First-principles data

1. Zn$_2$CaTeO$_6$ [R3]: DFT-PBEsol formation energy from the elements -1.7 eV per atom
2. ordered KMgAs$_{0.5}$P$_{0.5}$ [P2$_1$/m], (2,2) superlattice: DFT-r2SCAN formation energy from the elements -0.8 eV per atom
3. TeAsF [P3m1]: rVV10 (remark: doubtful: it relaxed to a cell whose proportions differ from the given one's by over 8%) formation energy from the elements -0.9 eV per atom
4. HfTiS4 [C2/c]: r2SCAN+rVV10 formation energy from the elements -1.7 eV per atom